With DFT (r2SCAN), we obtain for CaMgAgGe2 (space group #119) (remark: metallic, and in good metals electrons carry most of the heat) a K/G of 1.66, a longitudinal wave speed cL of 4.75 km s⁻¹, a shear wave velocity of 2.74 km s⁻¹, an average sound velocity of 3.05 km s⁻¹, a ΘD of 329 K and a minimum lattice thermal conductivity κ_min of 0.75 W/(m·K).
Calculations on CaPdIn6 (space group #123) with DFT (r2SCAN) (remark: metallic, and in good metals electrons carry most of the heat) yield a K/G of 2.99, a longitudinal wave speed cL of 3.41 km s⁻¹, a shear wave velocity of 1.64 km s⁻¹, an average sound velocity of 1.84 km s⁻¹, a ΘD of 187 K and a minimum lattice thermal conductivity κ_min of 0.43 W/(m·K).
With DFT (r2SCAN), we obtain for SrRh2Ga9 (space group P6/mmm) (remark: metallic, and in good metals electrons carry most of the heat) a K/G of 1.89, a longitudinal wave speed cL of 4.55 km s⁻¹, a shear wave velocity of 2.54 km s⁻¹, an average sound velocity of 2.82 km s⁻¹, a ΘD of 318 K and a minimum lattice thermal conductivity κ_min of 0.77 W/(m·K).
Calculations on Cu2Zn3Al (space group Fddd) with DFT (r2SCAN) (remark: metallic, and in good metals electrons carry most of the heat) yield a K/G of 3.24, a longitudinal wave speed cL of 4.74 km s⁻¹, a shear wave velocity of 2.22 km s⁻¹, an average sound velocity of 2.49 km s⁻¹, a ΘD of 315 K and a minimum lattice thermal conductivity κ_min of 0.92 W/(m·K).
With DFT (r2SCAN), we obtain for Sr2PdAu (space group #11) (remark: metallic, and in good metals electrons carry most of the heat) a K/G of 2.07, a longitudinal wave speed cL of 3.18 km s⁻¹, a shear wave velocity of 1.72 km s⁻¹, an average sound velocity of 1.92 km s⁻¹, a ΘD of 188 K and a minimum lattice thermal conductivity κ_min of 0.40 W/(m·K).
With DFT (r2SCAN), we obtain for chenite Pb4Cu(SO4)2(OH)6 a K/G of 2.63, a longitudinal wave speed cL of 3.34 km s⁻¹, a shear wave velocity of 1.68 km s⁻¹, an average sound velocity of 1.88 km s⁻¹, a ΘD of 243 K and a minimum lattice thermal conductivity κ_min of 0.70 W/(m·K).
Calculations on Ti3Ni2Ir2 (space group #12) with DFT (r2SCAN) (remark: metallic, and in good metals electrons carry most of the heat) yield a K/G of 2.99, a longitudinal wave speed cL of 5.23 km s⁻¹, a shear wave velocity of 2.51 km s⁻¹, an average sound velocity of 2.83 km s⁻¹, a ΘD of 351 K and a minimum lattice thermal conductivity κ_min of 0.99 W/(m·K).
Calculations on Sr4SbNTe (space group #63) with r²SCAN+rVV10 yield a K/G of 1.54, a longitudinal wave speed cL of 4.16 km s⁻¹, a shear wave velocity of 2.45 km s⁻¹, an average sound velocity of 2.71 km s⁻¹, a ΘD of 257 K and a minimum lattice thermal conductivity κ_min of 0.51 W/(m·K).
With DFT (r2SCAN), we obtain for Ti8In4CN3 (space group P-3m1) (remark: metallic, and in good metals electrons carry most of the heat) a K/G of 1.53, a longitudinal wave speed cL of 6.49 km s⁻¹, a shear wave velocity of 3.84 km s⁻¹, an average sound velocity of 4.25 km s⁻¹, a ΘD of 519 K and a minimum lattice thermal conductivity κ_min of 1.3 W/(m·K).
Calculations on Zr2Rh2Al (space group #71) with DFT (r2SCAN) (remark: metallic, and in good metals electrons carry most of the heat) yield a K/G of 3.78, a longitudinal wave speed cL of 5.32 km s⁻¹, a shear wave velocity of 2.35 km s⁻¹, an average sound velocity of 2.66 km s⁻¹, a ΘD of 303 K and a minimum lattice thermal conductivity κ_min of 0.82 W/(m·K).
With r²SCAN+rVV10, we obtain for Ca3MgTe4 (space group #65) a K/G of 1.58, a longitudinal wave speed cL of 4.25 km s⁻¹, a shear wave velocity of 2.49 km s⁻¹, an average sound velocity of 2.76 km s⁻¹, a ΘD of 263 K and a minimum lattice thermal conductivity κ_min of 0.53 W/(m·K).
Calculations on Na2Cd(SO4)2 (sodium cadmium sulfate) (space group #15) with DFT (r2SCAN) yield a K/G of 1.87, a longitudinal wave speed cL of 4.77 km s⁻¹, a shear wave velocity of 2.66 km s⁻¹, an average sound velocity of 2.96 km s⁻¹, a ΘD of 381 K and a minimum lattice thermal conductivity κ_min of 1.0 W/(m·K).